First-principles data

| formula | symmetry | functional | remark | result |
|---|---|---|---|---|
| Fe2CoGa | F-43m | DFT-r2SCAN | without LO-TO splitting | highest optical phonon frequency at Γ 280 cm⁻¹ |
| ZrTiZnGa | I-4m2, #119 | MS1 | - | computed energy gap 0.0 eV |